{"compound": "Zn3CaF8", "space_group": "Pm-3m", "method": "r2SCAN", "formation energy [eV/atom]": -2.87}
{"compound": "ordered InP0.25Sb0.75", "space_group": "Cm", "method": "PBEsol+D3(BJ)", "remark": "doubtful: it includes the strain energy of another functional's geometry", "formation energy [eV/atom]": -0.01}
{"compound": "Fe2SSe", "space_group": "P21/m", "method": "LDA", "remark": "doubtful: it includes the strain energy of another functional's geometry", "formation energy [eV/atom]": -0.54}
{"compound": "In2CS", "space_group": "P3m1", "method": "PBEsol", "formation energy [eV/atom]": 0.24}
{"compound": "MnFeCo", "space_group": "P3m1", "method": "LDA", "formation energy [eV/atom]": -0.05}
{"compound": "rock-salt TiN", "space_group": "Fm-3m", "method": "revPBE", "remark": "doubtful: it includes the strain energy of another functional's geometry", "formation energy [eV/atom]": -1.52, "measured": "formation enthalpy = -336 kJ/mol (NaCl type, 298 K)"}
{"compound": "ordered Ta0.5Nb0.5Ru", "space_group": "P4/mmm", "method": "PBE", "remark": "doubtful: it includes the strain energy of another functional's geometry", "formation energy [eV/atom]": -0.26}
{"compound": "GaIn5Te3Se3", "space_group": "Cm", "system": "2D slab, layer count 1", "method": "PET-OMat-S+D3(BJ) (machine-learned potential)", "formation energy [eV/atom]": -0.31}
{"compound": "Cu2AlInW4O16", "space_group": "C2", "method": "PBE", "formation energy [eV/atom]": -1.96}
{"compound": "W6Nb5Ta", "space_group": "Cm", "method": "PET-OMat-S (machine-learned potential)", "formation energy [eV/atom]": -0.03}
{"compound": "VWN2", "space_group": "Pmm2", "method": "r2SCAN", "formation energy [eV/atom]": -0.84}
{"compound": "Sn4Ni5Co3V4", "space_group": "P-43m", "method": "PBE", "formation energy [eV/atom]": -0.06}
{"compound": "SnSSe", "space_group": "Cm", "system": "2D slab, layer count 1", "method": "LDA", "remark": "doubtful: it includes the strain energy of another functional's geometry", "formation energy [eV/atom]": -0.38}
{"compound": "ordered Ta0.25Nb0.75N", "space_group": "C2", "method": "SevenNet-0 (machine-learned potential)", "formation energy [eV/atom]": -0.97}
{"compound": "Ru4Cu3Ag", "space_group": "R-3m", "method": "PET-OMAD-S (machine-learned potential)", "formation energy [eV/atom]": 0.39}
{"compound": "NaMo3S3", "space_group": "P63/m", "method": "SevenNet-0+D3(BJ) (machine-learned potential)", "formation energy [eV/atom]": -0.86}
{"compound": "ZnMgSSe", "space_group": "P3m1", "method": "LDA", "remark": "doubtful: it includes the strain energy of another functional's geometry", "formation energy [eV/atom]": -0.98}
{"compound": "Ti2ZrN3", "space_group": "I4/mmm", "method": "PBEsol", "formation energy [eV/atom]": -1.86}
{"compound": "ZnGeO3", "space_group": "Ibam", "method": "r2SCAN", "remark": "doubtful: it includes the strain energy of another functional's geometry", "formation energy [eV/atom]": -1.70}
{"compound": "ZnBi2Se4", "space_group": "R-3m", "system": "sheet, 1 layer", "method": "PBE+D3(BJ)", "formation energy [eV/atom]": -0.35}
{"compound": "Cu2AgCo", "space_group": "Pmm2", "method": "PBEsol", "formation energy [eV/atom]": 0.27}
{"compound": "In2O3", "space_group": "C2/m", "method": "LDA", "remark": "doubtful: it includes the strain energy of another functional's geometry", "formation energy [eV/atom]": -1.80, "measured": "In2O3 (Ia-3): formation enthalpy = -930.9 kJ/mol (298 K)"}
{"compound": "Sn2WNbS8", "space_group": "Cm", "method": "optB86b-vdW", "remark": "doubtful: it includes the strain energy of another functional's geometry", "formation energy [eV/atom]": -0.56}
{"compound": "Sn3S4Te2", "space_group": "P3m1", "method": "PBE", "remark": "doubtful: it includes the strain energy of another functional's geometry", "formation energy [eV/atom]": -0.19}
{"compound": "W4S5SeTe2", "space_group": "Cm", "method": "vdW-DF-cx", "remark": "doubtful: it includes the strain energy of another functional's geometry", "formation energy [eV/atom]": -0.72}
{"compound": "PbAu2BaO4", "space_group": "C2/m", "method": "MACE-MPA-0 (machine-learned potential)", "formation energy [eV/atom]": -1.17}
{"compound": "Mo2W2Ta", "space_group": "C2/m", "method": "r2SCAN", "formation energy [eV/atom]": -0.08}
{"compound": "Hf4SeS7", "system": "sheet", "method": "MACE-MPA-0+D3(BJ) (machine-learned potential)", "formation energy [eV/atom]": -1.57}
{"compound": "Ga2In2P3As", "space_group": "Cm", "method": "vdW-DF-cx", "remark": "doubtful: it includes the strain energy of another functional's geometry", "formation energy [eV/atom]": -0.25}
{"compound": "Sc2InBN4", "space_group": "Cm", "method": "PBEsol", "formation energy [eV/atom]": -0.86}
{"compound": "Mo2W2Nb", "space_group": "I4mm", "method": "PET-MAD-S 1.6 (machine-learned potential)", "formation energy [eV/atom]": -0.03}
{"compound": "PdZn2Cu3", "space_group": "P-3m1", "method": "PBEsol", "formation energy [eV/atom]": -0.16}